* amorphous InGaZnO4 of low density (5.53 g/cm³), O atom (neighbours Ga at 1.78 Å (which has 4 O), In at 1.98 Å (4 O); 3.89 Å from the defect) at an O vacancy (charge +2; the missing O was bonded to 3 In and 1 Zn; nearest metals In at 2.2 Å, In at 2.4 Å, In at 2.8 Å, In at 3.3 Å and Zn at 3.5 Å): LAK on r2SCAN geometries (remark: such values missed their lab check; a learned potential made the glass; includes a lasting rearrangement of the glass) C_Q(¹⁷O) -5.20 MHz, electric field gradient asymmetry parameter 0.73